Compound, Symmetry, System, Theory, Remark, Surface energy σ [J m⁻²]
HgIn6Te4, "P-1, No. 2", (001) slab, r2SCAN+rVV10, -, 0.37
LiGdHg7Zn7Se8S8, "Cm, No. 8", (110) slab, r2SCAN+rVV10, perhaps lowered by a distortion, 0.53
Hg3Cd8MoAsTe8Se3, "P1, No. 1", (111) slab, r2SCAN+rVV10, -, 0.32
Pt2Cu, "Pnma, No. 62", (013) slab, r2SCAN+rVV10, -, 2.10
PbB2O4, "P2/c, No. 13", (101) slab, r2SCAN meta-GGA, perhaps lowered by a distortion, 0.17
ScZr2Al, "I4/mmm, No. 139", (001) slab, r2SCAN meta-GGA, -, 1.49
Al3MoO6, "R-3, No. 148", (10-14) slab, r2SCAN+U, -, 1.73
Sr6Si2O9Te, "Fm-3m, No. 225", (210) slab, r2SCAN meta-GGA, may be polar, 1.16
CoPt2Sn3, "P6_3/mmc, No. 194", (21-30) slab, r2SCAN meta-GGA, -, 1.19
InAlSiO5, "Pnma, No. 62", (010) slab, r2SCAN meta-GGA, -, 0.96
GaTe, Cmc21, (011) surface, r2SCAN+D4, perhaps lowered by a distortion, 0.38
Ni5AlSi, "P4/mmm, No. 123", (103) slab, r2SCAN meta-GGA, -, 2.27